TiN(100) (clean surface), surface Ti atom (bonded to 5 N and H; 0.1 Å below the adsorbate-free surface's top heavy atom) beside intact adsorbed Ta(NMe2)5, 0.86 nm⁻² coverage; r2SCAN+rVV10; shortest bond length Ti-N: 2.02 Å; longest bond length Ti-N: 2.20 Å; bond length Ti-H: 2.15 Å